Simulation summary

1. ScCo₂Si₂ (I4/mmm): r2SCAN meta-GGA magnetic moment per atom 0.00 μB per atom
2. Ta₂Mo (I4/mmm): revTPSS magnetic moment per atom 0.00 μB per atom
3. Sc₃TiNi₄ (P4/mmm), (110) surface, no spin: r2SCAN meta-GGA E_vac − EF 3.60 eV
4. Y₂CTe (P6₃/mmc): HSE06 hybrid DFT magnetic moment per atom 0.00 μB per atom